crystal, symmetry, case, functional, average distance from P to its 4 nearest neighbors [Å], average distance from Sb to its 4 nearest neighbors [Å]
Al2Si2SbP, Pc, 2 + 2 superlattice, HSE06, 2.366, 2.601